Computed values

Hf3Si2 in P4/mbm; Meep, on r2SCAN; contrast of the reticle's dense line/space pattern 95.4 %; mask ΔBF between two pitches 5.2 nm
ScMn2O5 in Cmcm; Meep, on r2SCAN; contrast of the reticle's dense line/space pattern 99.7 %; mask ΔBF between two pitches 6.9 nm
Ga2Nb3TaC2 in P3m1; Meep, on r2SCAN; contrast of the reticle's dense line/space pattern 94.4 %; mask ΔBF between two pitches 5.5 nm
LaIr3 in R-3m; Meep, on r2SCAN+rVV10; contrast of the reticle's dense line/space pattern 93.3 %; mask ΔBF between two pitches 8.5 nm
IrBa3 in P6_3/mcm; Meep, on r2SCAN; contrast of the reticle's dense line/space pattern 96.2 %; mask ΔBF between two pitches 16.3 nm
PtCaSr3 in Cm; Meep, on r2SCAN; contrast of the reticle's dense line/space pattern 96.2 %; mask ΔBF between two pitches 14.6 nm
PtGd3 in Pnma; Meep, on r2SCAN; contrast of the reticle's dense line/space pattern 95.4 %; mask ΔBF between two pitches 9.9 nm
Pd2GdO4 in I4_1/a; Meep, on r2SCAN; contrast of the reticle's dense line/space pattern 100 %; mask ΔBF between two pitches 8.3 nm